tetragonal Sr₂TiSnO₆ in P4/mmm was studied in r²SCAN, where its calculated band-gap energy equals 3.3 eV. Within LAK, a sheet of WS2 (+2% biaxial strain in its plane) is found to have a calculated band-gap energy of 0.0 eV.